Simulation summary

W4MoC5 [P-6m2] by DFT-PBEsol (remark: without LO-TO splitting) -> highest zone-center phonon frequency 748 cm⁻¹
Ir2Cd3 [P-3m1, trigonal], in the Ir2In3 lattice by BEEF-vdW -> lowest optical phonon at the zone centre (negative if imaginary) 74.35 cm⁻¹